First-principles data

Formula & Method & Remark & Result \\
\hline
Re(0001) deposited on BaO-terminated BaZrO$_{3}$(001) & r2SCAN+rVV10 with HSE06 band edges & the interface didn't stay intact & electron Schottky barrier 1.41 eV \\
Hf3Y on amorphous ZrO2 & r2SCAN & a learned potential made the glass & separated-electrode WF 3.269 eV; W$_{sep}$ (unrelaxed) 4.143 J m⁻² \\
cubic CeO$_{2}$(110)/cubic GaP(110) stack & r2SCAN+rVV10 with HSE06 band edges & - & E$_{v}$(CeO$_{2}$) - E$_{v}$(GaP) -2.58 eV; E$_{c}$(CeO$_{2}$) - E$_{c}$(GaP) -1.32 eV \\
K(110) on Pb-ended PbTiO3(100) (tetragonal perovskite structure) & r2SCAN+rVV10 & this method failed its lab check & interface separation energy 0.50 J m⁻²; adhesion work (no more than twice the surface energy of the metal) 0.26 J m⁻²; equilibrium wetting angle θ$_{eq}$ 0 degrees \\
P-62m TaN(10-11) on Ia-3 Dy2O3(110) & r2SCAN+rVV10 & this method failed a lab check: work of separation & work of separation per unit area 1.94 J m⁻² \\
Ga$_{2}$AsP covered by amorphous Al$_{2}$Mg$_{2}$O$_{5}$ & r2SCAN with hybrid band edges & a learned potential made the glass; this method failed its lab check & E$_{c}$(Al$_{2}$Mg$_{2}$O$_{5}$) - E$_{c}$(Ga$_{2}$AsP) 1.411 eV; E$_{v}$(Ga$_{2}$AsP) - E$_{v}$(Al$_{2}$Mg$_{2}$O$_{5}$) 3.367 eV \\
orthorhombic Ta$_{5}$B$_{6}$(010)/half-Heusler HoNiSb(100) & r2SCAN+rVV10 & - & minimum atom–atom distance between film and substrate 1.97 Å \\
HfRu on InGaP2(001) & r2SCAN with HSE06 band edges & this method failed its lab check & electron Schottky barrier 0.76 eV; hole Schottky barrier 0.97 eV \\